Computed values

| Crystal | Space group | System | Theory | Remark | Result |
|---|---|---|---|---|---|
| Rh2AsSb | P21/c | - | HSE12s | - | density of states within about 0.4 eV of the Fermi energy 0.318 states/eV per atom |
| ordered V3As0.25P0.75 | Fm-3 | - | DFT (PBEsol) | - | density of states within about 0.4 eV of the Fermi energy 0.784 states/eV per atom; mixing energy relative to V3P and V3As in the Pm-3n structure 2.823 meV/atom |
| Y2BiO2 | I4/mmm | As substituting for Bi, 1 in 5 | r2SCAN meta-GGA | - | density of states within about 0.4 eV of the Fermi energy 0.139 states/eV per atom |
| Co2NiCu3Al6 | P1 | copper-site lithium (LiCu) (site 2 of 3), 1 in 9 | r2SCAN meta-GGA | - | density of states within about 0.4 eV of the Fermi energy 0.295 states/eV per atom; spin polarisation of the electronic states near the Fermi level -10.39 %; largest on-site spin moment 0.869 μ_B |
| Ba3LaTi4O12 | P4/mmm | barium-site cesium (CsBa) (site 2 of 3), 1 in 6 | HSE06 hybrid DFT | doubtful: the cells may differ in a second way, such as a distortion that only some of them made, so their differences needn't come from the stated change | density of states within about 0.4 eV of the Fermi energy 0.135 states/eV per atom |
| ZrPd6Zn | P4/mmm | neutral Zr vacancy, 32-atom cell | r2SCAN+D3(BJ) | - | density of states within about 0.4 eV of the Fermi energy 0.729 states/eV per atom |
| Hf2TaSe3Te3 | P3m1 | neutral missing tellurium atom (VTe) (site 1 of 3), 36-atom cell | r2SCAN+D3(BJ) | - | density of states within about 0.4 eV of the Fermi energy 0.417 states/eV per atom |
| CeCo4B4-type YRh4B4 | - | - | rev-vdW-DF2 | - | density of states within about 0.4 eV of the Fermi energy 0.419 states/eV per atom |
| CaCo5Zn7 | C2 | neutral zinc on the cobalt site (ZnCo) (next to 4 Co and 6 Zn), 26-atom cell | DFT (PBEsol) | - | density of states within about 0.4 eV of the Fermi energy 0.696 states/eV per atom; spin polarisation of the electronic states near the Fermi level -38.24 %; cell spin magnetic moment 8.822 μ_B; largest on-site spin moment 1.360 μ_B |
| MnNi2Al4 | R-3m | neutral missing manganese atom (VMn), 28-atom cell | HISS | - | density of states within about 0.4 eV of the Fermi energy 0.225 states/eV per atom; spin polarisation of the electronic states near the Fermi level 16.00 %; cell spin magnetic moment 9.904 μ_B; largest on-site spin moment 3.889 μ_B |
| MgSc2CSn | P2/m | - | r2SCAN-L | - | density of states within about 0.4 eV of the Fermi energy 0.177 states/eV per atom |
| Fe4Al3B2 | P4/mmm | aluminum-site tin (SnAl) (next to 2 Al, 4 B and 8 Fe), 1 in 12 | DFT (PBEsol) | - | density of states within about 0.4 eV of the Fermi energy 0.598 states/eV per atom |
| Ta2IrGa3 | P63/mmc | neutral Ir vacancy, 36-atom cell | DFT (PBEsol) | doubtful: the average over energy may be far from the value at the Fermi level itself, and can even change the other way | density of states within about 0.4 eV of the Fermi energy 0.497 states/eV per atom |
| CaLa3Ti4O12 | Pm | oxygen-site sulfur (SO) (site 7 of 8), 1 in 24 | r2SCAN meta-GGA | - | density of states within about 0.4 eV of the Fermi energy 0.394 states/eV per atom |
| Ir2Al3 | P-3m1 | neutral iridium interstitial (Ir(i)), 45-atom cell | DFT (PBEsol) | - | density of states within about 0.4 eV of the Fermi energy 0.440 states/eV per atom |
| BaNb7O9 | P4/mmm | niobium-site bismuth (BiNb) (site 3 of 3), 1 in 14 | HSE06 hybrid DFT | - | density of states within about 0.4 eV of the Fermi energy 0.171 states/eV per atom |